First-principles data

With r²SCAN+rVV10, we obtain for tetragonal BiOBr(001)/cubic C(100) a shortest nearest-neighbour distance across the interface of 3.05 Å.

Calculations on trigonal TiTe2(0001)/hexagonal GaN(0001)A with r²SCAN+rVV10 yield a shortest nearest-neighbour distance across the interface of 1.93 Å and a dipole-induced potential shift at the interface of 0.241 eV.

With r²SCAN+rVV10, we obtain for cubic TiN(100)/orthorhombic YBO3(100) a shortest nearest-neighbour distance across the interface of 2.12 Å and a dipole-induced potential shift at the interface of 0.0957 eV.

Calculations on P63/mmc Ti(0001) on Immm Li2PdO2(011) with r²SCAN+rVV10 yield a shortest nearest-neighbour distance across the interface of 1.89 Å and a dipole-induced potential shift at the interface of 2.18 eV.